Simulation summary

Zr3O (space group R32), +0.75% shear strain between [0001] and [1-100]
functional: DFT (PBE)
density of states within about 0.4 eV of the Fermi level: 0.653 states/eV per atom
energy relative to the unstrained cell: 0.234 meV/atom
shear stress: 0.552 GPa

Si$_{2}$CGe (space group P3m1, #156), +0.5% biaxial strain in the (0001) plane
functional: DFT (PBE)
density of states within about 0.4 eV of the Fermi level: 0.219 states/eV per atom

WVO4 (space group Pc)
functional: WC
remark: doubtful: the average over energy may be far from the value at the Fermi level itself, and can even change the other way
density of states within about 0.4 eV of the Fermi level: 0.426 states/eV per atom

InB$_{5}$N$_{4}$P$_{2}$ (space group P3m1, #156)
functional: PBE+D3(BJ)
density of states within about 0.4 eV of the Fermi level: 0.254 states/eV per atom

ordered In$_{1.5}$Al$_{1.5}$N$_{2}$As (space group P3m1, #156), -1.5% biaxial strain in the (0001) plane
functional: LAK
density of states within about 0.4 eV of the Fermi level: 0.052 states/eV per atom

Hf$_{2}$Ti$_{2}$AlN$_{3}$ (space group P6$_{3}$/mmc, #194)
functional: r2SCAN meta-GGA
density of states within about 0.4 eV of the Fermi level: 0.265 states/eV per atom

siderite (FeCO3) (space group R-3c), spins alternating (10-10) planes
functional: DFT (PBEsol)
density of states within about 0.4 eV of the Fermi level: 0.723 states/eV per atom
largest spin moment on one atom: 3.334 μB
energy relative to the ferromagnetic start: 20.93 meV per Fe atom
measured: FeCO3 (calcite type, R-3c): ordered moment 5 μB (for Fe, neutron diffraction)

Zn4GaAl7 (space group R3m)
functional: DFT (PBEsol)
density of states within about 0.4 eV of the Fermi level: 0.293 states/eV per atom

ZrWS$_{2}$Se$_{2}$ (space group Pm, #6)
functional: PBE+D3(BJ)
density of states within about 0.4 eV of the Fermi level: 0.239 states/eV per atom

YTaAg$_{2}$Cu$_{8}$ (space group R3m, #160), -2% biaxial strain in the (0001) plane
functional: DFT (PBE)
density of states within about 0.4 eV of the Fermi level: 0.433 states/eV per atom
energy relative to the unstrained cell: 9.413 meV/atom
mean in-plane stress, positive in tension: -5.151 GPa

Au$_{3}$Al$_{2}$GaSe$_{6}$ (space group Cm, #8)
functional: revPBE
density of states within about 0.4 eV of the Fermi level: 0.321 states/eV per atom

GeGa$_{4}$Te$_{7}$ (space group P$\bar{3}$m1, #164), -1% uniaxial strain along [1-100]
functional: DFT-LDA
remark: doubtful
density of states within about 0.4 eV of the Fermi level: 0.470 states/eV per atom

ordered ZrSe$_{0.75}$Te$_{1.25}$ (space group Pm, #6), on the lattice of Mo4Se3Te5
functional: rev-vdW-DF2
remark: doubtful
density of states within about 0.4 eV of the Fermi level: 0.841 states/eV per atom

WTi$_{2}$VO$_{8}$ (space group Pmmm, #47), -1% uniaxial strain along [100]
functional: DFT (PBE)
density of states within about 0.4 eV of the Fermi level: 0.480 states/eV per atom
spin polarisation near the Fermi level: 52.02 %
largest spin moment on one atom: 1.255 μB
energy relative to the unstrained cell: 1.063 meV/atom
uniaxial stress, positive in tension: -2.822 GPa

ordered HfSTe$_{0.5}$Se$_{0.5}$ (space group P3m1, #156), +2.4% biaxial strain in the (0001) plane, other dimensions held
functional: PBE+D3(BJ)
density of states within about 0.4 eV of the Fermi level: 0.127 states/eV per atom
energy relative to the unstrained cell: 10.63 meV/atom
mean in-plane stress, positive in tension: 3.026 GPa

HfTi$_{2}$VSe$_{8}$ (space group P2, #3)
functional: rSCAN
density of states within about 0.4 eV of the Fermi level: 0.355 states/eV per atom
spin polarisation near the Fermi level: 69.92 %
largest spin moment on one atom: 1.497 μB

KYAu$_{10}$ (space group P6/mmm, #191)
functional: WC
density of states within about 0.4 eV of the Fermi level: 0.387 states/eV per atom

WNb$_{3}$Se$_{7}$Te (space group P3m1, #156)
functional: PBE+SOC
remark: doubtful
density of states within about 0.4 eV of the Fermi level: 0.588 states/eV per atom

TiPt$_{3}$Se$_{8}$ (space group C2/m, #12)
functional: r²SCAN+D3(BJ)
density of states within about 0.4 eV of the Fermi level: 0.254 states/eV per atom

RuCu2Al6 (space group Cmcm)
functional: DFT (PBE)
density of states within about 0.4 eV of the Fermi level: 0.445 states/eV per atom

Mo$_{3}$SnS$_{8}$ (space group Pmm2, #25), +2.4% biaxial strain in the (010) plane, other dimensions held
functional: GFN1-xTB (tight binding)
remark: doubtful: it relaxed to a cell whose proportions differ from the given one's by over 8%
density of states within about 0.4 eV of the Fermi level: 0.198 states/eV per atom
energy relative to the unstrained cell: 11.35 meV/atom
mean in-plane stress, positive in tension: 3.994 GPa

Mn3IrC (space group P-4m2)
functional: DFT (PBE)
density of states within about 0.4 eV of the Fermi level: 0.758 states/eV per atom
largest spin moment on one atom: 2.286 μB

ZrTaNb$_{4}$N$_{6}$ (space group P3m1, #156), +1.5% biaxial strain in the (0001) plane, other dimensions held
functional: DFT (PBEsol)
density of states within about 0.4 eV of the Fermi level: 0.265 states/eV per atom
energy relative to the unstrained cell: 11.23 meV/atom
mean in-plane stress, positive in tension: 11.38 GPa

HfNb$_{2}$Mo$_{3}$N$_{6}$ (space group P$\bar{6}$m2, #187), P-6m2 order with 17% unlike pairs
functional: LDA (VWN)
density of states within about 0.4 eV of the Fermi level: 0.470 states/eV per atom